{"compound": "O_i near the a-HfO₂/a-Al₂O₃ interface", "system": "4.9 Å from interface 1 in a-Al₂O₃, coordinated by 2 Al and 1 O in the 0 charge state and by 3 Al in the -2 charge state", "method": "r²SCAN", "remark": "one site in one model; shallow levels aren't counted; the defect moves or rebonds away from this site; its depth differs with its charge", "stable defect charge at EF − EV = 0, with EV that of a-HfO₂ [e]": 0.00, "defect charge state with the Fermi level at the conduction band edge of amorphous HfO₂ [e]": -2}